Task: estimate the HSE06 result for the point defect $\mathrm{H_{i}}$ (q = 0) in cubic ordered Ba$_{0.5}$Sr$_{0.5}$Mg$_2$ (F-43m) (calculated in a cell of 24 atoms).
Answer: electronic density of states near the Fermi level (within about 0.4 eV) 0.654 states/eV per atom

Q: What does r2SCAN give for the point defect $\mathrm{V_{Zn}}$ (q = 0) (site 5 of 5) in tetragonal Y$_2$NiZn$_7$ (P-4m2) (calculated in a cell of 30 atoms)?
A: The electronic density of states near the Fermi level (within about 0.4 eV) is 0.559 states/eV per atom.

Task: estimate the BEEF-vdW result for tetragonal Ni$_6$Zn$_2$C (P4/mmm).
Answer: electronic density of states near the Fermi level (within about 0.4 eV) 0.605 states/eV per atom

Q: What does GAM give for tetragonal LaRhSn$_3$ (I4mm)?
A: The electronic density of states near the Fermi level (within about 0.4 eV) is 0.604 states/eV per atom.

Task: estimate the r2SCAN result for the point defect $\mathrm{Ge_{Si}}$ in tetragonal LaRu$_2$Si$_2$N (I4/mmm) (10% Ge substitution).
Answer: electronic density of states near the Fermi level (within about 0.4 eV) 0.335 states/eV per atom

Task: estimate the PBEsol result for the point defect $\mathrm{Cl_{Te}}$ in orthorhombic ScTeS (Cmcm) (substituted fraction x = 1/12).
Answer: electronic density of states near the Fermi level (within about 0.4 eV) 0.345 states/eV per atom

Q: What does optB88-vdW give for trigonal ordered Sr$_{0.5}$Ca$_{0.5}$AuSn (P-3m1) (remark: doubtful)?
A: The electronic density of states near the Fermi level (within about 0.4 eV) is 0.366 states/eV per atom.

Q: What does PBEsol give for the point defect $\mathrm{Co_{Ru}}$ (q = 0) in tetragonal Ti$_3$MoRuCo (P4mm) (calculated in a cell of 24 atoms)?
A: The electronic density of states near the Fermi level (within about 0.4 eV) is 0.822 states/eV per atom.

Task: estimate the PBEsol result for the point defect $\mathrm{In_{Ag}}$ (q = 0) (site 3 of 6) in tetragonal Ag$_{15}$InSn$_4$ (P4/mmm) (calculated in a cell of 40 atoms).
Answer: electronic density of states near the Fermi level (within about 0.4 eV) 0.312 states/eV per atom

Task: estimate the r2SCAN result for Pd2Ge (I4/mmm).
Answer: electronic density of states near the Fermi level (within about 0.4 eV) 0.347 states/eV per atom

Task: estimate the r²SCAN+SOC result for orthorhombic SrLa$_5$In$_6$ (Immm).
Answer: electronic density of states near the Fermi level (within about 0.4 eV) 0.649 states/eV per atom

Task: estimate the r²SCAN+SOC result for the point defect $\mathrm{V_{Ba}}$ (q = 0) in tetragonal BaZnAlSi$_2$ (I-4m2) (calculated in a cell of 25 atoms).
Answer: electronic density of states near the Fermi level (within about 0.4 eV) 0.268 states/eV per atom